Within r²SCAN, low-density amorphous InGaZnO4 (4.75 g/cm³) with one O atom replaced by F (charge -1, as a fluoride ion, with two electrons trapped near it, with F bonded to Ga at 2.01 Å, Ga at 2.16 Å, Zn at 2.30 Å) (remark: a learned potential made the glass) is found to have a highest harmonic vibrational frequency of the defect atoms (host fixed) of 345 1/cm and a Bader effective charge of that F of -0.82 e.